Computed values

When MoSI (C2/m) is calculated with r2SCAN+rVV10, the magnetic moment is 0.00 μB/atom.

When Ba4Sr2Bi2O11 (P1) is calculated with r²SCAN, the magnetic moment is 0.00 μB/atom.

We ran r²SCAN on CeAlSi (I41md) (remark: the magnetic order is undecided) and found that its magnetic moment is 0.34 μB/atom.

When LiVO2 (C2/m) is calculated with r2SCAN+U, the magnetic moment is 0.00 μB/atom.

When BeGaBS4 (I-4) is calculated with r²SCAN, the magnetic moment is 0.00 μB/atom.

When Tl2LuYTe4 (I-42m) is calculated with r2SCAN+rVV10, the magnetic moment is 0.00 μB/atom.

We ran r²SCAN on trirutile Li2TiF6 and found that its magnetic moment is 0.00 μB/atom.

We ran r2SCAN+rVV10 on K2ThCl6 (I4/mmm) and found that its magnetic moment is 0.00 μB/atom.

When Y4NiGa12 (Im-3m) is calculated with r²SCAN, the magnetic moment is 0.00 μB/atom.

When TlCuSe (P4/nmm) is calculated with r²SCAN, the magnetic moment is 0.00 μB/atom.

We ran r2SCAN+rVV10 on KIBr2 (Pnma) and found that its magnetic moment is 0.00 μB/atom.

We ran GGA-PBE on LaTa2O6 (P4/mmm) and found that its magnetic moment is 0.00 μB/atom.

We ran r2SCAN+rVV10 on CsBa2Br4Cl (I4/mcm) and found that its magnetic moment is 0.00 μB/atom.

When KGdPt6B2 (P6/mmm) is calculated with r²SCAN, the magnetic moment is 0.72 μB/atom.

We ran r²SCAN on Tl2WCl6 (I4/mmm) and found that its magnetic moment is 0.00 μB/atom.

We ran GGA-PBE on Ce3HgN (Pm-3m) and found that its magnetic moment is 0.48 μB/atom.

When CuMnCl3 (R-3) is calculated with r2SCAN+U+rVV10, the magnetic moment is 0.00 μB/atom.

When TlAlCl4 (I41/a) is calculated with r2SCAN+rVV10, the magnetic moment is 0.00 μB/atom.

We ran r²SCAN on Li14Si3O13 (P-1) and found that its magnetic moment is 0.00 μB/atom.

We ran r2SCAN+U on Cu4Mn3O8 (I4/mmm) and found that its magnetic moment is 0.60 μB/atom.

We ran r2SCAN+U on Cd2VO3(PO4) (P21/m) and found that its magnetic moment is 0.00 μB/atom.

We ran GGA-PBE on Ag2SrO2 (I41/amd) and found that its magnetic moment is 0.00 μB/atom.

We ran r²SCAN on LiLuOF2 (Pnma) and found that its magnetic moment is 0.00 μB/atom.

When OsBe2 (P-62m) is calculated with GGA-PBE, the magnetic moment is 0.00 μB/atom.

We ran GGA-PBE on RbPbLuF6 (Cmc21) and found that its magnetic moment is 0.00 μB/atom.

We ran r²SCAN on LaReC2 (Pnma) and found that its magnetic moment is 0.00 μB/atom.

When W2CoNiSi2 (Amm2) is calculated with r²SCAN, the magnetic moment is 0.00 μB/atom.

When FeRh2O4(OH) (Imm2) is calculated with r2SCAN+rVV10, the magnetic moment is 0.00 μB/atom.

We ran r²SCAN on Mn4Ni7Cu2Ge3 (Cm) and found that its magnetic moment is 1.13 μB/atom.

We ran r2SCAN+U+rVV10 on FeMoCl6 (R3) and found that its magnetic moment is 0.00 μB/atom.

When RbZnSb (P63/mmc) is calculated with r²SCAN, the magnetic moment is 0.00 μB/atom.

We ran r²SCAN on LiDySb2 (P4/nmm) (remark: 4f moments left out) and found that its magnetic moment is 0.00 μB/atom.